Calculations on Au2VO3 (C2/c) with PBE+U yield a lattice constant a of 14.47 Å, a lattice constant b of 10.78 Å, a lattice constant c of 5.069 Å and a β of the conventional cell of 106.9 °.

With PET-OMAD-S (machine-learned potential), we obtain for ordered ZnS0.4Se0.6 (#119) (under biaxial strain of +1.5% in the (100) plane) an energy relative to the unstrained cell of 3.714 meV/atom and a mean in-plane stress, positive in tension of 1.863 GPa.

Calculations on C2NbSi (#156) (uniaxial strain ε = -2% along [11-20]) with PBEsol yield a lattice constant a of 3.197 Å, a lattice constant c of 21.86 Å, a density of 5.038 g/cm³, a mean distance to the nearest neighbour of 1.958 Å, a shortest distance from C to its first shell of neighbours of 1.890 Å and a longest distance from C to its first shell of neighbours of 2.163 Å.

With rev-vdW-DF2, we obtain for HfTe2 (P-3m1) (-2% biaxial strain in the (0001) plane) (remark: without LO-TO splitting) a highest zone-center phonon of 183 cm⁻¹.

With PBEsol, we obtain for Al3Ba3LaO12Ta (#38) a density of states within about 0.4 eV of the Fermi level of 0.273 states/eV per atom.

Calculations on GeSi5C6 (P3m1) with PBEsol yield a hole mass (harmonic mean over directions) of 0.600 m_e.

Calculations on Al4Cu4PdSn (#8) (under biaxial strain of +0.5% in the (001) plane) with PBEsol (remark: doubtful: the k-mesh, or the interpolation on it, may be too coarse) yield a density of states within about 0.2 eV of the Fermi level of 0.238 states/eV per atom.

Calculations on C3Nb2Zr (#164) with PBE yield a density of states within about 0.2 eV of the Fermi level of 0.307 states/eV per atom.

Calculations on ordered In0.5GaAl0.5O3 (#8) (under biaxial strain of +0.5% in the (001) plane) with MACE-MPA-0 (machine-learned potential) yield a volume of 11.6 Å³ per atom.

Calculations on WC-type molybdenum monophosphide (+2% biaxial (10-10) strain at constant perpendicular cell length) with SevenNet-l3i5 (machine-learned potential) yield a lowest optical phonon at the zone centre (negative if imaginary) of 284.5 cm⁻¹.

With PBEsol, we obtain for SrMnO3 (strontium manganese trioxide) (#140) (cell parameters taken from CaMnO3) a magnetic moment of 0.00 μB per atom.

Calculations on AgAl5MoW (#123) with revPBE yield a theoretical band gap of 0.00 eV.

Calculations on Hg3S2Se (#5) (under biaxial strain of +1% in the (001) plane) with PBE+D3(BJ) yield a longest distance from S to its first shell of neighbours of 2.419 Å and a strain normal to the (001) plane of -0.682 %.

Calculations on HfW2TiSi4 (Pm) (-1% biaxial strain in the (001) plane) with PBEsol yield a volume of 14.7 Å³ per atom.

Calculations on La2CrO4 (I4/mmm) with PBEsol yield a magnetic moment of 0.39 μB per atom.

With MACE-MPA-0 (machine-learned potential), we obtain for C2Nb2TaV (#8) (uniaxial strain ε = +3.6% along [100]) an energy relative to the unstrained cell of 8.788 meV/atom and a uniaxial stress, positive in tension of 6.123 GPa.